Computed values

compound & theory & dopant-induced volume change ΔV [Å3] & energy remaining after the dopant is removed [eV] & magnitude of the residual volume change after removing the dopant [Å3] \\
\hline
sample 1 of the junction between amorphous Ti$_{0.50}$Si$_{0.50}$ and the underlying Si with one Sb atom in an interstice of the film (site 1, coordination shell of 1 Ti and 8 Si) & r²SCAN & 17.6 & 0.00076 & 0.090 \\
substitutional P on Ge site 7 (3 Ti, 1 Ge and 2 Si neighbors) in plane 1 of the amorphous Ti$_{0.50}$(Si,Ge)0.50/Si$_{0.5}$Ge$_{0.5}$ contact (wide sample 2) & r²SCAN & -1.47 & 0.00022 & 0.019 \\
As for Si in the film (site 1, with 1 Ti and 3 Si as neighbours) at a contact of amorphous Ti0.50Si0.50 on Si, sample 10 & r²SCAN & -2.55 & 0.00088 & 0.047 \\
B substituting for Ge in plane 1 at the interface of amorphous Ti$_{0.50}$(Si,Ge)0.50 on Si$_{0.5}$Ge$_{0.5}$ (site 3, with 3 Ti, 1 Ge and 1 Si neighbors, sample 13) & r²SCAN & -6.20 & 0.00064 & 0.14 \\